Calculated properties

- Y4Sn3Si5 (C2): optPBE-vdW volume 23.5 Å³/atom
- Ga3Ni12Co (P4/mmm, #123): DFT-PBEsol volume 10.8 Å³/atom
- Zn4STe3 (P3m1): PET-OMat-S (machine-learned potential) formation energy -0.51 eV/atom
- ordered Cd0.2Hg0.4Zn0.4S (R3m, #160), pressurized to 8 GPa: DFT-PBEsol volume 20.5 Å³/atom
- Sr2AlNbO6 (Fm-3m): BEEF-vdW (remark: doubtful) hole mass (harmonic mean over directions) 1.192 m_e
- Au2Cu3Pd3 (Cmmm, #65), +2% (001) biaxial strain: WC calculated band gap 0.00 eV
- CoIrMn6 (P4/mmm, #123): MACE-MPA-0 (machine-learned potential) lowest optical phonon at the zone centre (negative if imaginary) 93.50 cm⁻¹
- ordered MgS0.125Se0.875 (P3m1, #156), -1.5% (0001) biaxial strain: revPBE0 calculated smallest direct gap 4.526 eV
- CrFeSr2Se6 (Fm-3m, #225), pressurized to 8 GPa: DFT-PBEsol net magnetic moment 0.54 μB/atom
- InPd (Cmcm, #63): DFT-PBEsol calculated band gap 0.00 eV; vs measured: InPd (B2, Pm-3m): band gap = 0 eV (a metal, no gap)
- ReTa2S2Se4 (P3m1, #156): DFT (LDA) density of states within about 0.2 eV of the Fermi level 0.703 states/eV per atom
- Pd8Mn (I4/mmm, #139): DFT-PBEsol net magnetic moment 0.57 μB/atom